DFT results

[TASK] PdAu2Sn6, (100) film, about 10 Å thick (on the ordered crystal's own axes), with Pb for the outermost Sn (remark: doubtful): density of states within about 0.2 eV of the Fermi level = 0.431 states/eV per atom
[HSE06 hybrid DFT] (110) NbPd₃Zr₄ surface [P4/mmm, #123], d_slab = 9.6 Å: density of states within about 0.2 eV of the Fermi level = 0.852 states/eV per atom
[r2SCAN meta-GGA] (100) Cu₃Ge surface [I4/mmm, #139], d_slab = 7.3 Å: density of states within about 0.2 eV of the Fermi level = 0.328 states/eV per atom
[r²SCAN+D4+SOC] (110) Cu₂La₃Zn surface [P4/mmm, #123], d_slab = 10.3 Å: density of states within about 0.2 eV of the Fermi level = 0.961 states/eV per atom